Calculated properties

* PbSnS2 (lead tin sulfide) (P4/mmm): PW91 (remark: doubtful) shear modulus (Hill average) 31.32 GPa, Young's modulus (Hill average) 79.14 GPa, elastic constant C11 95.16 GPa, elastic constant C12 54.57 GPa, elastic constant C13 17.10 GPa, elastic constant C33 134.2 GPa
* Ru-Cu-Co compound RuCu2Co3 (P3m1): MACE-MPA-0 (machine-learned potential) shear modulus (Hill average) 79.03 GPa, Young's modulus (Hill average) 207.7 GPa, elastic constant C11 310.8 GPa, elastic constant C12 149.4 GPa, elastic constant C13 105.6 GPa, elastic constant C33 330.2 GPa